compound	symmetry	case	method	remark	isotropic hyperfine coupling constant of ¹⁷⁷Hf [MHz]	axial part (A∥ − A<sub>iso</sub>)/2 of the ¹⁷⁷Hf hyperfine tensor [MHz]
o-HfO<sub>2</sub>	Pca2<sub>1</sub>, No. 29	(Mg<sub>Hf</sub> + Mg<sub>Hf</sub>) complex, charge -1, spin 1/2, about C1 symmetry, nucleus: Hf with 7 O at 2.06 to 2.28 Å, 4.14 Å from the atom with the most spin	HSE06	this charge is never the stable one; the electron may be partly the host's own; the isotropic part lacks core polarization	1.37	0.41